Simulation summary

At the r2SCAN on r2SCAN+rVV10 geometries level, a surface Ni atom (bonded to 6 Al and 4 Ni, and to O of the adsorbate; 0.2 Å below the adsorbate-free surface's top heavy atom) beside reacted CO2 (split into O (on Al and Ni) and CO (on Ni)) on bare NiAl(110) (coverage 1.08 per nm²) (remark: other products may be lower) shows a Bader charge of Ni (ground state) of -1.14 e and a Bader charge of Ni (with the core hole, counting its charge) of -0.50 e.

At the r²SCAN level, Ni diffusion via vacancies in ZrN (Fm3̄m, cubic) (substituting for N, as a complex with a vacant N site) shows a Bader charge of Ni (at the transition state) of -1.41 e, a magnetic moment of Ni (at the transition state) of 0.0 μB, a relaxation volume (at the transition state) of 15.9 Å³, a shortest Ni-N distance (at the transition state) of 1.95 Å and a shortest Ni-Zr distance (at the transition state) of 2.37 Å.

At the r2SCAN on r2SCAN+rVV10 geometries level, a surface Ni atom (bonded to 4 Si, and to S of the adsorbate; 0.2 Å above the adsorbate-free surface's top heavy atom) beside intact adsorbed MeSH on bare NiSi(010), in the setting Pnma, whose b is the shortest axis (coverage 0.89 per nm²) (remark: the thin slab distorts; the surface is metastable, as it has a lower form; at best metastable, as a reacted form is lower) shows a Bader charge of Ni (ground state) of -0.35 e and a Bader charge of Ni (with the core hole, counting its charge) of 0.01 e.

According to r²SCAN, Ni diffusion via vacancies in WC (P6̄m2, hexagonal) (substituting for C, as a complex with a vacant C site) has a Bader charge of Ni (at the transition state) of -0.67 e, a magnetic moment of Ni (at the transition state) of 0.0 μB, a relaxation volume (at the transition state) of 9.0 Å³, a shortest Ni-W distance (at the transition state) of 2.27 Å and a shortest Ni-C distance (at the transition state) of 2.86 Å.

At the r²SCAN level, interstitial Ni in TiTaN2 (I41/amd) (an ordered alloy) shows a Bader charge of Ni of 0.27 e, a magnetic moment of Ni of 0.0 μB, a relaxation volume of 16.5 Å³, a shortest Ni-N distance of 1.88 Å, a shortest Ni-Ti distance of 2.16 Å and a shortest Ni-Ta distance of 2.35 Å.

At the r²SCAN level, Ni on N's site in MoN (Pnma) shows a Bader charge of Ni of -0.68 e, a magnetic moment of Ni of 0.0 μB, a relaxation volume of 7.7 Å³, a shortest Ni-Mo distance of 2.31 Å and a shortest Ni-N distance of 2.85 Å.

At the r²SCAN level, substitutional Ni on the Rh site at the maximum of the generalized stacking fault energy (GSFE) curve for 1/6[112̄] slip on the (111) plane in Rh (Fm3̄m, cubic) shows a Bader charge of Ni (on the site nearest the fault plane) of 0.24 e, a distance from Ni to its nearest atom (on the site nearest the fault plane) of 2.617 Å, a Bader charge of Ni (far from the fault) of 0.26 e, a distance from Ni to its nearest atom (far from the fault) of 2.669 Å and a relaxation volume (far from the fault) of -2.4 Å³.

At the r²SCAN level, interstitial Ni (Niᵢ) diffusion in TiB₂ (P6/mmm, hexagonal) shows a Bader charge of Ni (at the transition state) of -0.48 e, a magnetic moment of Ni (at the transition state) of 0.0 μB, a relaxation volume (at the transition state) of 16.0 Å³, a shortest Ni-Ti distance (at the transition state) of 1.95 Å and a shortest Ni-B distance (at the transition state) of 1.95 Å.

At the r²SCAN level, Ni_Cu at the (111) intrinsic stacking fault in Cu (Fm3̄m, cubic) shows a Bader charge of Ni (on the site nearest the fault plane) of -0.08 e, a distance from Ni to its nearest atom (on the site nearest the fault plane) of 2.517 Å, a Bader charge of Ni (far from the fault) of -0.08 e, a distance from Ni to its nearest atom (far from the fault) of 2.516 Å and a relaxation volume (far from the fault) of -1.3 Å³.

According to r²SCAN, Ni migration by the vacancy mechanism in TiSi2 (Fddd) (on Si's site, paired with a vacancy of Si, axes a < b < c) has a Bader charge of Ni (at the transition state) of -0.68 e, a magnetic moment of Ni (at the transition state) of 0.0 μB, a relaxation volume (at the transition state) of 0.9 Å³, a shortest Ni-Si distance (at the transition state) of 2.47 Å and a shortest Ni-Ti distance (at the transition state) of 2.51 Å.

According to r²SCAN, Ni dissolved interstitially in amorphous silicon nitride SiN:H with 20% H (charge state 0, ground-state site in each structural model, averaged over models) (remark: the glass is a bond-switching model) has a Bader charge of Ni of -0.08 e and a net spin moment of 0 μB.

At the r²SCAN level, Ni diffusion via vacancies in Ta₄N₃ (I4/mmm, tetragonal) (ordered-alloy cell, substitutional defect at Ta as a complex with a Ta monovacancy) shows a Bader charge of Ni (at the transition state) of -0.08 e, a magnetic moment of Ni (at the transition state) of 0.0 μB, a relaxation volume (at the transition state) of -3.1 Å³, a shortest Ni-N distance (at the transition state) of 2.25 Å and a shortest Ni-Ta distance (at the transition state) of 2.51 Å.

At the r²SCAN level, Ni migration by the vacancy mechanism in Mo (Im-3m) (on Mo's site, paired with a vacancy of Mo) shows a Bader charge of Ni (in the lowest state) of -0.48 e, a magnetic moment of Ni (in the lowest state) of 0.0 μB, a relaxation volume (in the lowest state) of -10.3 Å³ and a shortest Ni-Mo distance (in the lowest state) of 2.71 Å.

According to r²SCAN, the point defect Ni_N in Ta₂N (P3̄1m, trigonal) (lowest-energy inequivalent site) has a Bader charge of Ni of -1.66 e, a magnetic moment of Ni of 0.0 μB, a relaxation volume of 11.8 Å³ and a shortest Ni-Ta distance of 2.33 Å.

According to r²SCAN, substitutional Ni on the Ti site at the maximum of the generalized stacking fault energy (GSFE) curve for 1/2[11̄0] slip on the (110) plane in TiN (Fm3̄m, cubic) has a Bader charge of Ni (on the site nearest the fault plane) of 0.75 e, a distance from Ni to its nearest atom (on the site nearest the fault plane) of 1.979 Å, a Bader charge of Ni (far from the fault) of 1.08 e, a distance from Ni to its nearest atom (far from the fault) of 2.119 Å and a relaxation volume (far from the fault) of -0.6 Å³.

According to r2SCAN+rVV10, single Ni atom on freestanding InSe monolayer with one Se vacancy in the top Se layer (adatom arriving from the upper side, at its relaxed position) has a Bader charge of Ni of -0.02 e, a Hirshfeld moment of Ni of 0.00 μB, a net spin moment of 0 μB, a shortest Ni-Se distance of 2.25 Å and a shortest Ni-In distance of 2.50 Å.

According to r²SCAN, Ni migration by the vacancy mechanism in WSi2 (I4/mmm) (on W's site, paired with a vacancy of W) has a Bader charge of Ni (in the lowest state) of -0.21 e, a magnetic moment of Ni (in the lowest state) of 0.0 μB, a relaxation volume (in the lowest state) of -4.8 Å³, a shortest Ni-Si distance (in the lowest state) of 2.39 Å and a shortest Ni-W distance (in the lowest state) of 3.03 Å.

At the r2SCAN (VASP) level, Ni on Sc's site at the coherent twin boundary on (111) in Al3Sc (Pm-3m) (a mirror twin) shows a Bader charge of Ni (on the site nearest the fault plane) of -2.0 e, a shortest Ni-Al distance (on the site nearest the fault plane) of 2.316 Å, a displacement of Ni off its site (on the site nearest the fault plane) of 0.82 Å, a Bader charge of Ni (far from the fault) of -2.0 e, a shortest Ni-Al distance (far from the fault) of 2.416 Å and a displacement of Ni off its site (far from the fault) of 0.75 Å.

According to r²SCAN, Ni diffusion via vacancies in HfN (Fm3̄m, cubic) (substituting for Hf, as a complex with a vacant Hf site) has a Bader charge of Ni (in the lowest state) of 0.30 e, a magnetic moment of Ni (in the lowest state) of 0.0 μB, a relaxation volume (in the lowest state) of -1.4 Å³ and a shortest Ni-N distance (in the lowest state) of 1.85 Å.

According to r2SCAN+rVV10, an isolated Ni atom on suspended defect-free single-layer 2H-MoS₂, strained 6% biaxially in tension (as adsorbed) has a Bader charge of Ni of 0.31 e, a Hirshfeld moment of Ni of 0.00 μB, a net spin moment of 0 μB, a shortest Ni-S distance of 2.08 Å and a shortest Ni-Mo distance of 2.71 Å.

According to r²SCAN, amorphous SiO₂ with one added Ni atom (total charge +1, sample mean over the set of cells) (remark: a learned potential made the glass) has a Bader charge of Ni (at the transition state of migration) of 0.79 e, a net spin moment (at the transition state of migration) of 1 μB, a distance from Ni to its nearest atom (at the transition state of migration) of 1.97 Å and a strain energy of the glass (at the transition state of migration) of 0.56 eV.

According to r²SCAN, the point defect Ni_Si in MoSi₂ (I4/mmm, tetragonal) has a Bader charge of Ni of -0.28 e, a magnetic moment of Ni of 0.51 μB, a relaxation volume of -0.2 Å³, a shortest Ni-Si distance of 2.45 Å and a shortest Ni-Mo distance of 2.66 Å.

At the r2SCAN (VASP) level, interstitial Ni at the (111) extrinsic stacking fault in Si (Fd3̄m, cubic) (defect charge of 0) shows a Bader charge of Ni (on the lowest site in or beside the fault) of -0.3 e, a shortest Ni-Si distance (on the lowest site in or beside the fault) of 2.216 Å, a Bader charge of Ni (far from the fault) of -0.3 e, a shortest Ni-Si distance (far from the fault) of 2.290 Å and a relaxation volume (far from the fault) of 4.2 Å³.

At the r²SCAN level, Ni diffusion via vacancies in ZrB₂ (P6/mmm, hexagonal) (substituting for Zr, as a complex with a vacant Zr site) shows a Bader charge of Ni (at the transition state) of 0.00 e, a magnetic moment of Ni (at the transition state) of 0.0 μB, a relaxation volume (at the transition state) of -1.6 Å³, a shortest Ni-B distance (at the transition state) of 2.14 Å and a shortest Ni-Zr distance (at the transition state) of 2.63 Å.

At the r²SCAN level, the point defect Ni_W in W₂C (P3̄1m, trigonal) shows a Bader charge of Ni of 0.24 e, a magnetic moment of Ni of 0.0 μB, a relaxation volume of -2.9 Å³ and a shortest Ni-C distance of 2.01 Å.

According to r2SCAN+rVV10, individual Ni atom on a free-standing 1H-WSe₂ monolayer in which O occupies one Se site of the upper Se plane (adatom site after deposition from below) has a Bader charge of Ni of 0.22 e, a Hirshfeld moment of Ni of 0.00 μB, a net spin moment of 0 μB, a shortest Ni-Se distance of 2.21 Å and a shortest Ni-W distance of 2.56 Å.